| Crystal | Symmetry | System | Method | Result |
|---|---|---|---|---|
| Ni<sub>6</sub>Pd | Immm, #71 | - | MEAM (force field) | volume 11.6 Å³ per atom |
| V<sub>4</sub>ZrN<sub>5</sub> | R-3m, #166 | - | DFT (r2SCAN) | density of states within about 0.2 eV of the Fermi level 0.682 states/eV per atom |
| VMoSi | P-62m | at 3 GPa | vdW-DF-cx | density of states within about 0.2 eV of the Fermi level 0.495 states/eV per atom |
| InB2As3 | P-3m1 | - | r2SCAN+rVV10 | theoretical band gap 0.00 eV |